Computed values

r2SCAN+rVV10 run on clean Si(001)-2×1, with its top two layers of Ge, neutral Te atom on Si's site, 2.36 nm² cell (remark: this method missed its lab check; its electronic state is in doubt; may include the trapping of the dopant's carrier) finished: E_seg(9→4), inter-row site, negative = favourable = -0.70 eV
RPBE//r2SCAN+rVV10 run on bare Si(001)(2×1) in a four-dimer periodic model, neutral S atom on Si's site, 1.18 nm² simulation cell (remark: r2SCAN+rVV10 missed its lab check; includes a rearrangement of the surface) finished: E_seg(9→4), inter-row site, negative = favourable = -0.30 eV, segregation energy from layer 9 to layer 4 (beneath a dimer row), negative if favorable = -1.65 eV